Simulation summary

| Compound | Symmetry | Case | Method | VBM depth below vacuum [eV] |
|---|---|---|---|---|
| CaMnSi2O6 | C2/c | (110) surface, ending in O over Mn, from the bulk band edges | HSE06 hybrid DFT | 6.6 |